4H-SiC (space group P63mc), Ir on C's site, 4H polytype, quasi-cubic (k) C site, charge +1, no free-carrier scattering, 1e20 defects/cm³ by PBEsol (partly with r2SCAN force constants) + T-matrix and Boltzmann transport (remark: the same calculation in r2SCAN missed its lab check on dopants that give free carriers; the defect's scattering is probably a little low; from a small supercell, whose images affect the defect strongly) -> mean phonon-defect scattering rate at 2 THz (force-constant perturbation only) 0.16 ns⁻¹, mean phonon-defect scattering rate at 3 THz (force-constant perturbation only) 1.1 ns⁻¹, mean phonon-defect scattering rate at 4 THz (force-constant perturbation only) 97 ns⁻¹, mean phonon-defect scattering rate at 6 THz (force-constant perturbation only) 170 ns⁻¹, mean phonon-defect scattering rate at 8 THz (force-constant perturbation only) 110 ns⁻¹, mean phonon-defect scattering rate at 12 THz (force-constant perturbation only) 92 ns⁻¹
gaseous V(SH)⁻, quartet, anion of: (sulfanyl)vanadium by ωB97X-D3(BJ) -> V partial atomic charge (Hirshfeld) -0.55 e, Hirshfeld partial charge of the hydrosulfido ligand -0.45 e, unpaired spin population on vanadium from Hirshfeld analysis 2.95, Hirshfeld spin population on the sulfanyl ligand 0.05